one-shot HSE06 on r2SCAN+rVV10 orbitals and geometries predicts that a free-standing (111) film of 6 cation layers cut from monoclinic (P21/c) Hf0.5Zr0.5O2 (Hf and Zr in alternate planes, bare, doped with 1 Ti for Hf per 49 Å² cell, dopants in the middle layers) (remark: not checked against measurements) has a dopant formation energy with rutile TiO2 as source and monoclinic HfO2 as sink of 0.387 eV per Ti. PBEsol on r2SCAN+rVV10 geometries predicts that an M-phase (P21/c) HfO2 (111) film with 6 layers of metal ions and vacuum on both sides (bare, 1 Ti substituting Hf per 49 Å² of cell area, dopants in the subsurface cation layer) (remark: not checked against measurements) has a dopant formation energy with rutile TiO2 as source and monoclinic HfO2 as sink of 0.118 eV per Ti and a change in vacuum-level offset upon doping (face nearer the dopants minus far face) of 0.11 eV.